Crystal, Symmetry, System, Functional, E_f [eV]
Cd2S2SeZn, "P3m1, trigonal", "neutral selenium monovacancy, 24-atom simulation cell, with respect to the elemental phases", GGA-PBEsol, 2.10